Simulation summary

Ga7Mg3Pd2 (C2/c) | r²SCAN | ⟨V_Bader⟩(Mg) 6.8 Å³ | ⟨V_Bader⟩(Pd) 24.0 Å³ | ⟨V_Bader⟩(Ga) 20.4 Å³
β-F2Kr (P4_2/mnm) | r²SCAN+rVV10 | ⟨V_Bader⟩(Kr) 24.6 Å³ | ⟨V_Bader⟩(F) 16.4 Å³
Cu2V3W(PO4)6 (P1) | r²SCAN+U | ⟨V_Bader⟩(Cu) 12.7 Å³ | ⟨V_Bader⟩(V) 7.7 Å³ | ⟨V_Bader⟩(W) 9.4 Å³ | ⟨V_Bader⟩(P) 2.8 Å³ | ⟨V_Bader⟩(O) 15.3 Å³
CaMn2O9P2 (Pnma) | r²SCAN+U | ⟨V_Bader⟩(Ca) 12.1 Å³ | ⟨V_Bader⟩(Mn) 8.3 Å³ | ⟨V_Bader⟩(P) 2.7 Å³ | ⟨V_Bader⟩(O) 14.7 Å³
K2O14Se2U3 (P-1) | r²SCAN | ⟨V_Bader⟩(K) 20.2 Å³ | ⟨V_Bader⟩(U) 14.4 Å³ | ⟨V_Bader⟩(Se) 17.8 Å³ | ⟨V_Bader⟩(O) 16.5 Å³
Cl8KTl2U (P2/m) | r²SCAN+rVV10 | ⟨V_Bader⟩(K) 22.6 Å³ | ⟨V_Bader⟩(Tl) 32.8 Å³ | ⟨V_Bader⟩(U) 17.4 Å³ | ⟨V_Bader⟩(Cl) 33.2 Å³
LaCu2PuO2S2 (P4mm) | r²SCAN | ⟨V_Bader⟩(La) 18.8 Å³ | ⟨V_Bader⟩(Cu) 12.5 Å³ | ⟨V_Bader⟩(Pu) 18.6 Å³ | ⟨V_Bader⟩(O) 12.2 Å³ | ⟨V_Bader⟩(S) 22.2 Å³
Mo3TiV (Cmcm) | r²SCAN | ⟨V_Bader⟩(Ti) 10.3 Å³ | ⟨V_Bader⟩(V) 11.0 Å³ | ⟨V_Bader⟩(Mo) 18.1 Å³
O6Ra2RuY (Fm-3m) | r²SCAN | ⟨V_Bader⟩(Ra) 24.8 Å³ | ⟨V_Bader⟩(Y) 11.9 Å³ | ⟨V_Bader⟩(Ru) 9.8 Å³ | ⟨V_Bader⟩(O) 13.2 Å³
In2Mg2Sn3 (Cmmm) | r²SCAN | ⟨V_Bader⟩(Mg) 8.7 Å³ | ⟨V_Bader⟩(In) 32.7 Å³ | ⟨V_Bader⟩(Sn) 30.9 Å³
fluorite-type LuH2 (Fm-3m) | r²SCAN | ⟨V_Bader⟩(Lu) 14.6 Å³ | ⟨V_Bader⟩(H) 8.3 Å³
C13H9N7O8S2Zn (C2/c) | r²SCAN+rVV10 | ⟨V_Bader⟩(Zn) 9.4 Å³ | ⟨V_Bader⟩(C) 9.0 Å³ | ⟨V_Bader⟩(O) 16.0 Å³ | ⟨V_Bader⟩(N) 11.2 Å³ | ⟨V_Bader⟩(H) 5.2 Å³ | ⟨V_Bader⟩(S) 24.9 Å³
CrMnPt2 (Pmmm) | r²SCAN | ⟨V_Bader⟩(Cr) 10.2 Å³ | ⟨V_Bader⟩(Mn) 10.3 Å³ | ⟨V_Bader⟩(Pt) 18.8 Å³
Pt2AuSi4 (R-3m) | r²SCAN | ⟨V_Bader⟩(Pt) 22.5 Å³ | ⟨V_Bader⟩(Au) 22.0 Å³ | ⟨V_Bader⟩(Si) 12.3 Å³
GaPdPt14 (Amm2) | r²SCAN | ⟨V_Bader⟩(Pd) 14.0 Å³ | ⟨V_Bader⟩(Pt) 15.6 Å³ | ⟨V_Bader⟩(Ga) 10.4 Å³
Ir2Mg3Ni (Cmmm) | r²SCAN | ⟨V_Bader⟩(Mg) 5.0 Å³ | ⟨V_Bader⟩(Ni) 18.9 Å³ | ⟨V_Bader⟩(Ir) 26.5 Å³